Formula, Space group, Case, Method, Remark, Result
(100) SiGeO₄ surface, "P2₁, #4", t_film = 4.4 Å, HSEsol, -, calculated smallest direct gap 6.047 eV
ThSc₃, "Pm3̄m, #221", -, r2SCAN meta-GGA, doubtful, density of states within about 0.4 eV of the Fermi level 1.392 states/eV per atom; energy of mixing from Th and Sc in the Fm-3m structure -21.66 meV/atom